[PBE] Li8H6O6BrCl (Pm, monoclinic): mean Br–neighbor distance (7 nearest neighbors) = 2.622 Å, mean Cl–neighbor distance (7 nearest neighbors) = 2.586 Å